First-principles data

At the r2SCAN level, a Ca–Li defect pair (Ca$_{Ga}$–Li$_{i}$) in hexagonal GaN (charge 0, atom: Ca with 4 N at 2.22 to 2.24 Å, part of the defect) shows a Ca Bader charge q (ground state) of 1.43 e. According to r2SCAN, Ca on Nb's site in Nb (Im-3m) has a Bader charge on Ca of 1.10 e, a local magnetic moment on Ca of 0 μ_B, a relaxation volume of 10.0 Å3 and a shortest calcium-niobium distance of 3.02 Å.